Simulation summary

We ran BLYP on β-K₂SO₄ and found that its computed Eg^dir is 4.97 eV. When NaSmP₂S₆ (P2₁/c, #14) is calculated with PBE0 (remark: 4f levels left out), the computed Eg^dir is 4.65 eV. When monoclinic NaNiO₂ is calculated with r2SCAN+D4, the computed Eg^dir is 0.63 eV. We ran GGA-PBE on calomel (HgCl) and found that its computed Eg^dir is 3.30 eV.